Simulation summary

crystal	functional	remark	barrier height from the separately adsorbed reactants [eV]
reaction CH3C(C)CHC(CH3)CH2O* + O* → CH3C(C)CHC(CH3)CHO* + OH* on the Ru(10-11) surface	rev-vdW-DF2	this method missed its lab check	1.49
reaction Mo((CH3)3CN)2(N(CH3)2)2* + O* → Mo(CH3C(CH2)(CH3)N)((CH3)3CN)(N(CH3)2)2* + OH* on Mo(321)	RPBE//rev-vdW-DF2	-	2.38